r²SCAN run on Hf2Re3Fe in P6_3/mmc, #194 finished: formation energy = -0.41 eV atom⁻¹
r2SCAN+U run on NaFeBO3 in P6_3/m, #176 finished: formation energy = -2.13 eV atom⁻¹